First-principles data

monoclinic ordered CuAlSe0.5S1.5 (C2, monoclinic), vacancy on the S sublattice (V_S), site 4c at 0.25 0.27 0.74, in the growth that favours it most / r2SCAN with HSE06 band edges (remark: further charges may be stable) / E_f(q = +2, EF = E_VBM): 1.15 eV / E_f(q = 0, EF = E_VBM): 2.19 eV / E_f(q = -1, EF = E_VBM): 4.27 eV / E_f(q = -2, EF = E_VBM): 7.32 eV / E_f(q = -3, EF = E_VBM): 10.95 eV
triclinic C2H4CdN8O2 (P-1, triclinic), vacancy on the N sublattice (V_N), site 2i at 0.24 0.89 1.0, in equilibrium with the phases into which the crystal would decompose / r2SCAN+rVV10 with HSE06 band edges / E_f(q = +1, EF = E_VBM): 2.20 eV / E_f(q = 0, EF = E_VBM): 3.02 eV / E_f(q = -1, EF = E_VBM): 6.03 eV
rhombohedral AlSbTeZn (R3m, rhombohedral), Al antisite on the Zn site (Al_Zn), in the growth that favours it most / r2SCAN+rVV10 with HSE06 band edges / E_f(q = +1, EF = E_VBM): -0.53 eV / E_f(q = -1, EF = E_VBM): 3.01 eV
trigonal ordered Mg0.5Zn0.5Se0.5S0.5 (P3m1, trigonal), vanadium atom occupying a Mg lattice site, in the growth that favours it most / r2SCAN with HSE06 band edges / E_f(q = +3, EF = E_VBM): -0.81 eV / E_f(q = +2, EF = E_VBM): -0.99 eV / E_f(q = +1, EF = E_VBM): -0.77 eV / E_f(q = 0, EF = E_VBM): 1.14 eV / E_f(q = -1, EF = E_VBM): 4.58 eV
tetragonal Ag2CdSiTe4 (I-42m, tetragonal), Ag antisite on the Cd site (Ag_Cd), in the growth that favours it most / r2SCAN+rVV10 with HSE06 band edges / E_f(q = 0, EF = E_VBM): 0.47 eV / E_f(q = -1, EF = E_VBM): 0.51 eV
alpha-gallium orthophosphate, Mg atom occupying a Ga lattice site (Mg_Ga), in the growth that favours it most / r2SCAN with HSE06 band edges (remark: further charges may be stable) / E_f(q = 0, EF = E_VBM): 1.73 eV / E_f(q = -1, EF = E_VBM): 3.97 eV
Ag2CdSnSe3S (Cm), Sn vacancy, in the growth that favours it most / r2SCAN+rVV10 with HSE06 band edges / E_f(q = +2, EF = E_VBM): 1.76 eV / E_f(q = +1, EF = E_VBM): 2.03 eV / E_f(q = 0, EF = E_VBM): 2.69 eV / E_f(q = -1, EF = E_VBM): 3.79 eV / E_f(q = -2, EF = E_VBM): 4.43 eV
LaBi3Se6 (P21/m), Bi vacancy, site 2e at 0.34 0.25 0.44, in the growth that favours it most / r2SCAN+rVV10 with HSE06 band edges (remark: further charges may be stable) / E_f(q = +3, EF = E_VBM): 1.67 eV / E_f(q = +2, EF = E_VBM): 1.77 eV / E_f(q = +1, EF = E_VBM): 1.80 eV / E_f(q = -1, EF = E_VBM): 2.87 eV / E_f(q = -2, EF = E_VBM): 3.54 eV / E_f(q = -3, EF = E_VBM): 3.64 eV
monoclinic BiO4Te (C2, monoclinic), vacancy on the Bi sublattice (V_Bi), site 4c at 0.23 0.51 0.1, in the growth that favours it most / r2SCAN with HSE06 band edges (remark: further charges may be stable) / E_f(q = +3, EF = E_VBM): 3.68 eV / E_f(q = +1, EF = E_VBM): 3.53 eV / E_f(q = 0, EF = E_VBM): 5.05 eV / E_f(q = -1, EF = E_VBM): 6.60 eV
hexagonal AgAuIn2O4 (P-6m2, hexagonal), vacancy on the Ag sublattice (V_Ag), in equilibrium with the phases into which the crystal would decompose / r2SCAN with HSE06 band edges / E_f(q = 0, EF = E_VBM): 1.11 eV / E_f(q = -1, EF = E_VBM): 1.23 eV
monoclinic Cu2HfSTe2 (C2/m, monoclinic), F atom occupying a S lattice site (F_S), in the growth that favours it most / r2SCAN with HSE06 band edges / E_f(q = +1, EF = E_VBM): 1.20 eV / E_f(q = 0, EF = E_VBM): 1.57 eV
beta-silicon nitride, Se atom occupying a N lattice site (Se_N), site 2c at 1/3 2/3 0.25, in the growth that favours it most / r2SCAN with HSE06 band edges (remark: further charges may be stable) / E_f(q = +1, EF = E_VBM): 1.69 eV / E_f(q = 0, EF = E_VBM): 5.57 eV / E_f(q = -1, EF = E_VBM): 9.26 eV